DFT results

Crystal; Symmetry; Case; experiment; Theory; Remark; Result
GaAuPdSn; P3m1; -; -; PBE; -; "density of states within about 0.2 eV of the Fermi level 0.419 states/eV per atom; mean Fermi velocity 8.954 10⁵ m/s"
HT-CoLiO2; -; -; -; GW (G0W0@PBEsol); -; calculated smallest direct gap 1.886 eV
rhombohedral AlBN2; R3m; -1.5% biaxial strain in the (0001) plane; -; PBEsol; -; "transverse speed of sound in a polycrystal 6.651 km/s; elastic Debye temperature 1104 K"
antifluorite Na2S; Fm-3m; -; -; PBE; -; "Poisson's ratio (Hill average) 0.236; longitudinal speed of sound in a polycrystal 5.337 km/s; transverse speed of sound in a polycrystal 3.138 km/s; elastic Debye temperature 360.4 K"
rock-salt ZnO; -; at 6 GPa; "ZnO (P63mc) at ambient pressure: Young's modulus 116 GPa (ceramic, 298 K, 1.8% porosity); ZnO (hexagonal, P63mc) at ambient pressure: shear modulus 45 GPa (293 K, polycrystal average from single-crystal data); ZnO (wurtzite, P63mc) at ambient pressure: Poisson's ratio 0.356 (single crystal, average computed from measured stiffnesses)"; PET-OMAD-S (machine-learned potential); -; "shear modulus (Hill average) 80.65 GPa; Young's modulus (Hill average) 215.7 GPa; elastic constant C11 308.4 GPa; elastic constant C12 176.9 GPa; elastic constant C44 92.49 GPa; Poisson's ratio (Hill average) 0.337"
trigonal GaYScN3; P3m1; -; -; PBEsol; -; "hole mass (harmonic mean over directions) 0.620 m_e; shear modulus (Hill average) 81.10 GPa; Young's modulus (Hill average) 213.7 GPa; elastic constant C11 348.5 GPa; elastic constant C12 140.5 GPa"
cubic Ga3BAs4; P-43m; -; -; TPSS; -; volume 20.6 Å³/atom
Ga4SbN3; P-43m; -; -; PBEsol; doubtful; density of states within about 0.4 eV of the Fermi level 0.242 states/eV per atom
trigonal CSi3; P3m1; -; -; PBEsol; without LO-TO splitting; top optical phonon 706 cm-1
B2 PtSc; Pm-3m; -; Debye temperature 227 K (CsCl type, calorimetric, extrapolated to 0 K); PET-OMAD-S (machine-learned potential); -; "longitudinal speed of sound in a polycrystal 4.078 km/s; transverse speed of sound in a polycrystal 1.882 km/s; elastic Debye temperature 244.0 K"
TiTaNbC3; I4mm; -; -; PBEsol; -; volume 10.7 Å³/atom
α-GeTe; -; -1% uniaxial strain along [1-100]; -; PBEsol0; -; calculated smallest direct gap 1.635 eV